First-principles data

Formula & Space group & Case & Functional & Largest local d moment surviving at long times in the paramagnet [Bohr magnetons] & Highest instantaneous on-site magnetic moment of the d electrons [Bohr magnetons] \\
\hline
Fe3Ge & Pm-3n & neutral Fe vacancy, 32-atom cell & PBEsol+DMFT & 1.986 & 2.449 \\